Calculated properties

Co$_{2}$FeMg (#225) | r2SCAN | magnetic moment: 1.3 μB per atom
O$_{4}$PtSn (#13) | r2SCAN | magnetic moment: 0.0 μB per atom